[LDA (VWN)] Sn2InAl2PtSr3 (Amm2, orthorhombic) (remark: doubtful: it includes the strain energy of another functional's geometry): ΔH_mix relative to Sr3PtIn3Sn2 (P-62m) and Sr3PtAl3Sn2 (P-62m) = -1.369 meV/atom